DFT results

Calculations on SrMg2P2O8 in R-3 with PBEsol yield a lowest zone-center optical phonon frequency (negative if imaginary) of 73.83 cm⁻¹, an average high-frequency dielectric constant of 2.929, a n$_∞$ (orientational average) of 1.711 and a birefringence (n$_e$ − n$_o$) of -0.002.